r2SCAN+rVV10 run on a free-standing (100) film of 6 cation layers cut from brookite (Pbca) TiO2, indexed on a 9.2 × 5.4 × 5.1 Å cell, with 3 HF taken up on each face per 28 Å² cell (remark: not checked against measurements) finished: diagonal component of the surface stress tensor along the 5.12 Å cell edge (tension positive) = -0.83 N/m, surface stress ⊥ 5.12 Å cell edge (+ tensile, − compressive) = -0.71 N/m, absolute value of the shear surface stress τxy with x parallel to the 5.12 Å lattice vector = 0.00 N/m